1. Zr5Sb3P (space group P63/mcm), neutral N interstitial, 36-atom cell: r2SCAN density of states within about 0.4 eV of the Fermi level 0.509 states/eV per atom
2. La3Ir2 (space group R-3): r2SCAN+SOC density of states within about 0.4 eV of the Fermi level 0.761 states/eV per atom
3. AgCu2 (space group I4/mmm), neutral antisite Ag on the Cu sublattice (Ag_Cu), 27-atom cell: BEEF-vdW density of states within about 0.4 eV of the Fermi level 0.276 states/eV per atom
4. La2ZrRh4Sb3 (space group P-4m2): r2SCAN density of states within about 0.4 eV of the Fermi level 0.693 states/eV per atom
5. TaW4Si10 (space group I4/mmm): r2SCAN density of states within about 0.4 eV of the Fermi level 0.160 states/eV per atom
6. Mg5Ta3N8 (space group R-3m), neutral antisite Mg on the Ta sublattice (Mg_Ta), 32-atom cell: HSE06 density of states within about 0.4 eV of the Fermi level 0.119 states/eV per atom
7. Mg14YSn (space group P-6m2), neutral Y-on-Mg antisite (next to 10 Mg and 2 Y), 32-atom cell: HSE06 density of states within about 0.4 eV of the Fermi level 0.458 states/eV per atom
8. CaCoGa4 (space group P2_1/m), neutral vacancy on the Ca sublattice (V_Ca), 24-atom cell: r2SCAN density of states within about 0.4 eV of the Fermi level 0.549 states/eV per atom
9. BaCa2LaCu (space group P4/mmm): PBEsol density of states within about 0.4 eV of the Fermi level 1.154 states/eV per atom
10. Y2Pd5Cu5 (space group Pmmm), Cd atom occupying a Pd lattice site (Cd_Pd) (next to 4 Cu, 5 Pd and 3 Y), 1 in 10: HSE06 density of states within about 0.4 eV of the Fermi level 0.309 states/eV per atom
11. WCr3 (space group Fm-3m), neutral interstitial O (O_i), 32-atom cell: PBEsol+U (remark: doubtful) density of states within about 0.4 eV of the Fermi level 0.688 states/eV per atom
12. A15 Mo3Sn (space group Pm-3n), Cr atom occupying a Mo lattice site (Cr_Mo), 1 in 24: PBEsol density of states within about 0.4 eV of the Fermi level 0.599 states/eV per atom